| Compound | Space group | Case | Functional | Result |
|---|---|---|---|---|
| Hf3ZrC4 | P4/mmm | neutral H interstitial, 32-atom cell | GGA-PBEsol | average DOS within approximately ±0.4 eV of the Fermi level 0.151 states/eV per atom |
| lanthanum gallium aluminum oxide LaGaAl₂O₆ | P1̄, No. 2 | - | GGA-PBEsol | static k value 11 |
| cesium rubidium bismuth sulfide CsRbBi₂S₄ | C2, No. 5 | (100) surface plane, 7.8 Å thick film | HSE | CBM depth below vacuum 2.1 eV |
| MgVPd14 | P4/mmm | Ag substituting for Pd (site 1 of 5), 1 in 28 | GGA-PBEsol | substitution energy E_sub 0.1 eV |